Computed values

[r2SCAN meta-GGA] a-InGaZnO4 cooled at a rate of 270 × 10¹² K/s, O atom (bonded to 2 Ga and 1 Zn; to 1 In, 2 Ga and 1 Zn without the defect; 2.64 Å from the defect) at interstitial H (charge -1; as a hydroxyl; nearest metals Ga at 2.5 Å, Ga at 2.6 Å, Zn at 2.6 Å, In at 2.7 Å and Ga at 2.8 Å) (remark: not checked against measurements; a learned potential made the glass; it may ionize in a larger cell; metals trap two of the electrons, and in HSE06 such forms are almost never as stable as charge +1; includes a lasting rearrangement of the glass; without the cell's charged background, about 0.2 eV higher per unit of positive charge; with the core hole its sign may differ): initial-state O 1s core-level binding energy shift relative to the O average in the defect-free film = -0.10 eV, ΔEB(O 1s, initial state) with respect to the same site in the defect-free cell = -0.18 eV